Computed values

Formula  Symmetry  Theory  Remark  V/N [Å3/atom]
Ba2Co2Zn  R-3m  SevenNet-0 (machine-learned potential)  doubtful: it relaxed to a cell whose proportions differ from the given one's by over 8%  34